Simulation summary

r2SCAN on HSE06 geometries run on o-hafnium oxide in Pca2_1, substitutional tungsten impurity at the hafnium site, charge -3, spin 1/2, about C1 symmetry, nucleus: O with 1 W at 2.03 Å and 3 Hf at 2.04 to 2.86 Å, 2.03 Å from the atom with the most spin (remark: the electron may be partly the host's own; the sign means little, as η is near 1) finished: eQV_zz/h at the ¹⁷O nucleus = -2.73 MHz